Calculated properties

Within rSCAN, Mn2 O8 S1 Se1 (Amm2) (no spin) (remark: doubtful: it includes the strain energy of another functional's geometry) is found to have a ΔE vs. FM start of 2467 meV per Mn atom. Within DFT-LDA, ScMn2AlC (P4/mmm) (spins alternating (110) planes) (remark: doubtful: it includes the strain energy of another functional's geometry) is found to have a ΔE vs. FM start of 9.75 meV per Mn atom. Within RPBE, ordered MnS<sub>0.5</sub>Se<sub>0.5</sub> (R-3m) (spins alternating (10-10) planes) (remark: doubtful: it includes the strain energy of another functional's geometry) is found to have a ΔE vs. FM start of -47.00 meV per Mn atom. As1 Mn1 Pt1 (F-43m) (spins alternating (001) planes) was studied in DFT (PBE) (remark: doubtful: it includes the strain energy of another functional's geometry), where its ΔE vs. FM start equals 122.5 meV per Mn atom. Cd1 Mn1 Se1 Te1 (R3m) (no spin) was studied in DFT (PBEsol), where its ΔE vs. FM start equals 1548 meV per Mn atom. Cl1 Mn2 P1 (P3m1) (no spin) was studied in DFT (PBEsol) (remark: doubtful), where its ΔE vs. FM start equals 81.97 meV per Mn atom. Within PBE+D2, CdMnSSe (P3m1) (no spin) (remark: doubtful: it includes the strain energy of another functional's geometry) is found to have a ΔE vs. FM start of 1626 meV per Mn atom. Within DFT (PBEsol), As2 Mn2 Sr1 (P-3m1) (no spin) (remark: doubtful) is found to have a ΔE vs. FM start of 270.3 meV per Mn atom. Cd3 Mn2 Te5 (R-3m) (no spin) was studied in r2SCAN meta-GGA (remark: doubtful: it includes the strain energy of another functional's geometry), where its ΔE vs. FM start equals 2566 meV per Mn atom. Ba2 Hg1 Mn1 S4 (P4/mmm) (no spin) was studied in r2SCAN+rVV10 (remark: doubtful: it includes the strain energy of another functional's geometry), where its ΔE vs. FM start equals 2679 meV per Mn atom. Within DFT (PBEsol), MnPBr (Pca21) (no spin) (remark: doubtful: it includes the strain energy of another functional's geometry) is found to have a ΔE vs. FM start of 234.7 meV per Mn atom. Within r2SCAN meta-GGA, MnBi (P63/mmc) (no spin) (remark: doubtful: it includes the strain energy of another functional's geometry) is found to have a ΔE vs. FM start of 1596 meV per Mn atom.